| formula | space group | theory | result |
|---|---|---|---|
| P1 S1 Sb2 Sr6 | P21/c | r²SCAN+rVV10 | saturation magnetization 0.033 T; spin polarisation at the Fermi level 97 % |
| Br6 Mg2 V1 | C2/m | r²SCAN+U+rVV10 | magnitude of CQ(V) 0.233 MHz; highest-frequency V NQR line 0.049 MHz |
| Rb2 S4 Sr1 Zn2 | C2/m | r²SCAN+rVV10 | average net Bader charge per Rb atom 0.82 e; average net Bader charge per Sr atom 1.50 e; average net Bader charge per Zn atom 0.88 e; average net Bader charge per S atom -1.23 e |
| Fr2 S3 | Cmc21 | r²SCAN+rVV10 | S 3p orbital occupancy per atom 4.6; occupied S 3p band center relative to the valence band maximum -2.73 eV |